Calculated properties

When InGeBr3 [P-1, No. 2] is calculated with HSE06 hybrid DFT, the computed largest energy gap near the Fermi level is 2.074 eV and the computed gap between the highest occupied and lowest unoccupied levels is 2.074 eV.

When Zr6RuIn2 [P-62m, No. 189] is calculated with PET-MAD-S 1.6 (machine-learned potential), the elastic tensor component C44 is 54.03 GPa, the Poisson's ratio (Hill) is 0.321, the longitudinal acoustic velocity (polycrystalline average) is 4.467 km s⁻¹, the transverse wave speed cT in a polycrystalline solid is 2.295 km s⁻¹ and the θD from the mean sound velocity is 272.9 K.

When Li(Al) in chalcopyrite AgAlSe2 [I-42d, No. 122] (site fraction 1/8) is calculated with r2SCAN meta-GGA, the total spin magnetic moment of the cell is 1.924 μ_B and the maximum site-projected spin moment is 0.128 μ_B.

When the (100) surface of LiSrBi [P4/nmm, No. 129] (d_slab = 9.6 Å) is calculated with PET-OMAD-S (machine-learned potential), the surface energy is 0.68 J/m².

When the (0001) surface of YPt2Pd3 [R-3m, No. 166] (d_slab = 7.0 Å) is calculated with r2SCAN meta-GGA, the mean NN distance is 2.803 Å, the film thickness t from the outermost nuclear positions is 4.979 Å and the minimum nearest-neighbour distance is 2.792 Å.

We ran r2SCAN meta-GGA on the (110) surface of FeCoNi3 [Cmcm] (13.8 Å film) and found that its surface energy is 2.87 J/m².

When Sc4GaN5 [Immm] is calculated with MACE-MPA-0+D3(BJ) (machine-learned potential), the K0 is 214 GPa.

When the (010) surface of Fe4ZnGa [C2/m, No. 12] (d_slab = 6.0 Å) is calculated with r2SCAN meta-GGA, the total magnetic moment per atom is 1.78 μB/atom.

When ordered MgYRh2Sn1.5Si0.5 [Cm, No. 8] is calculated with BEEF-vdW, the computed VBM–CBM gap is 0.00 eV.

We ran HSE06 hybrid DFT on Ta(i)^0 in TaNbSi3C5 [P3m1, No. 156] (40-site supercell) and found that its average DOS within approximately ±0.4 eV of the Fermi level is 0.221 states/eV per atom.

We ran DD-PBE0 on P(Se) (next to 2 Ag, 3 Ca and 1 Y) in Ca2YAgSe4 [P2/m, No. 10] (site fraction 1/16) (remark: doubtful: the run may have ended in a false, metastable or unconverged electronic or spin state) and found that its computed largest energy gap near the Fermi level is 1.152 eV, its total spin magnetic moment of the cell is 0.500 μ_B and its maximum site-projected spin moment is 0.094 μ_B.

When Sn(Mg) in Mg4Pd3In [P4/mmm, No. 123] (site fraction 1/16) is calculated with r2SCAN meta-GGA, the substitution energy is 0.41 eV.

When the (110) surface of Cu2ZnGeS2Se2 [Pmn21, No. 31] (d_slab = 10.0 Å) is calculated with SevenNet-l3i5 (machine-learned potential), the surface energy is 0.20 J/m².

When Ru(Ti) in LiNbO3-type MgTiO3 [R3c, No. 161] (site fraction 1/8) is calculated with r2SCAN meta-GGA (remark: doubtful: differences from other cells or methods may come from unequal k-meshes, smearings or other settings), the maximum site-projected spin moment is 1.260 μ_B.

We ran r2SCAN meta-GGA on the (100) surface of TiMn2Ga5 [I4/mmm, No. 139] (d_slab = 5.7 Å) (remark: doubtful: the cells may be in different spin or electronic states, so their differences needn't come from the stated change) and found that its total magnetic moment per atom is 0.92 μB/atom.

We ran DFT (PBEsol) on AgCuSn [F-43m] and found that its average DOS within approximately ±0.4 eV of the Fermi level is 0.362 states/eV per atom.

When V(N)^0 (site 3 of 4) in ordered Sc0.125In0.75Al0.125N [C2/m, No. 12] (32-site supercell) is calculated with HSE06 hybrid DFT, the computed largest energy gap near the Fermi level is 1.242 eV and the computed gap between the highest occupied and lowest unoccupied levels is 0.000 eV.

We ran r2SCAN meta-GGA on a neutral Hg vacancy in Tl2HgSiSe4 [I-42m] (32-atom cell, from the pure elements) and found that its formation enthalpy is 2.10 eV.

We ran r2SCAN meta-GGA on honeycomb Li2IrO3 and found that its formation energy per atom is -1.56 eV per atom.

We ran HSE06 hybrid DFT on a neutral Ti vacancy (site 1 of 3) in Ti5Ta2Nb [Fmm2] (32-atom cell, from the pure elements) (remark: doubtful: it includes the strain energy of another functional's geometry) and found that its formation enthalpy is 2.56 eV.

We ran r2SCAN+D3(BJ) on TaMoW2Se8 [Pmm2, No. 25] and found that its average DOS within approximately ±0.4 eV of the Fermi level is 0.255 states/eV per atom and its E_mix (ref. TaW3Se8 and TaMo3Se8, both Pmm2) is -1.012 meV/atom.

When MgAgCl3 [P-31m, No. 162] is calculated with DFT (PBEsol), the K0 is 26 GPa.

When the (100) surface of ZrNiGe [P4/nmm] (13.3 Å film) is calculated with DFT (PBEsol), the average DOS within approximately ±0.2 eV of the Fermi level is 0.751 states/eV per atom.

When an atomically thin sheet of CoAsO4 [C2/m, No. 12] (2-layer stack) is calculated with r2SCAN+D3(BJ), the electron affinity (EA) is 5.73 eV.